KGaMo$_2$O$_8$ (C2/c)
functional: HSE06 hybrid DFT
calculated minimum direct energy gap: 5.48 eV
calculated band gap with SOC: 5.37 eV

Ni$_2$CoNpO$_8$ (Cmmm)
functional: r2SCAN+U
net spin moment: 0.36 μB/atom

Cs2AgAlCl6 (P-3m1)
functional: r2SCAN+rVV10 shifted to the HSE06 gap
n(0): 1.73
electronic contribution to the dielectric constant: 3.01
real refractive index (589 nm): 1.76
zero-frequency electronic birefringence Δn(0): 0.029
birefringence (λ = 589 nm): 0.032
ν$_d$: 47

Ni(NO$_3$)$_2$·4H$_2$O (P-1)
functional: r2SCAN+U+rVV10
elastic stiffness constant C$_{11}$: 40.7 GPa
elastic stiffness constant C$_{12}$: 24.8 GPa
elastic stiffness constant C$_{13}$: 20.5 GPa
elastic stiffness constant C$_{22}$: 87.3 GPa
elastic stiffness constant C$_{23}$: 32.4 GPa
elastic stiffness constant C$_{33}$: 37.3 GPa

Zn$_2$GaAl$_4$ (R-3m)
functional: r2SCAN meta-GGA
Fermi-level density of states: 0.32 per eV per atom

Ba3CeVS6 (R-3c)
functional: r2SCAN+rVV10
Ce magnetic moment: 0.53 μ_B
V magnetic moment: 2.09 μ_B

CrOF$_3$ (chromium oxytrifluoride) (P4$_1$)
functional: r2SCAN+U
average spin moment per Cr atom including induced moments: 1 μ_B

Sr$_5$CaMg (P4/mmm)
functional: r2SCAN meta-GGA
net spin moment: 0.00 μB/atom

K3NaRu2O8 (C2/c)
functional: r2SCAN meta-GGA
elastic stiffness constant C$_{11}$: 52.6 GPa
elastic stiffness constant C$_{12}$: 21.6 GPa
elastic stiffness constant C$_{13}$: 13.0 GPa
elastic stiffness constant C$_{22}$: 57.1 GPa
elastic stiffness constant C$_{23}$: 14.9 GPa
elastic stiffness constant C$_{33}$: 69.3 GPa

HfTi$_4$N$_6$ (Cmcm)
functional: r2SCAN meta-GGA
ΔE$_f$: -1.83 eV/atom

WRu$_3$ (Pmm2)
functional: r2SCAN meta-GGA
elastic stiffness constant C$_{44}$: 165 GPa
elastic stiffness constant C$_{55}$: 163 GPa
elastic stiffness constant C$_{66}$: 175 GPa

LiGeSe$_2$ (P-1)
functional: r2SCAN shifted to the HSE06 gap
n (λ = 589 nm, E at 50° to c): 2.68
n (λ = 589 nm, E at 42° to b): 2.75
refractive index at 589 nm in a direction 26° from the a axis: 2.81

Mo4CrSi3 (I4/mcm)
functional: r2SCAN meta-GGA
calculated E$_{gap}$: 0.00 eV

Sc$_2$ZrRu$_3$ (P-3m1)
functional: r2SCAN meta-GGA
interband ε$_2$ at 0.5 eV: 24
interband ε$_2$ at 0.75 eV: 15
interband ε$_2$ at 1 eV: 5.3
interband ε$_2$ at 1.25 eV: 4.5
interband ε$_2$ at 1.5 eV: 9.9
interband ε$_2$ at 2 eV: 17

SrBi$_2$O$_6$ (P6$_3$/mcm)
functional: r2SCAN meta-GGA
shear modulus G: 32.3 GPa
Young's modulus: 85.9 GPa
Poisson coefficient: 0.33
crystal density: 6.85 g/cc
incompressibility K: 78.1 GPa
elastic anisotropy index Aᵁ: 0.68

VW$_2$ (Fmmm)
functional: r2SCAN meta-GGA
elastic stiffness constant C$_{44}$: 134 GPa
elastic stiffness constant C$_{55}$: 113 GPa
elastic stiffness constant C$_{66}$: 78.3 GPa